With LAK, we obtain for O replacing N in the TiN(001)/m-HfO2(010)/TiN(001) MIM stack (4.2 Å into the electrode, measured from interface 2, bonded to 6×Ti, 9.4×10¹³/cm²) (remark: one site in one model) a Bader charge of the O atom of -1.48 e.